First-principles data

hydroxylated wurtzite ZnO(0001), with 5.6 bridging OH per nm², Cl atom (bonded to 2 Zn of the surface; accepting an H bond from O) of reacted HCl (split into Cl (on Zn) and H (on O)), coverage 0.92 per nm² by r2SCAN+rVV10 (remark: the slab has an unscreened polarization field; other products may be lower) => shortest Cl–Zn_surf bond distance 2.50 Å, maximum Cl–Zn bond distance to the substrate 2.54 Å, d(H···A) of the H-bond accepted from O 2.33 Å, height z (z = 0 at the top heavy atom of the adsorbate-free surface) 0.6 Å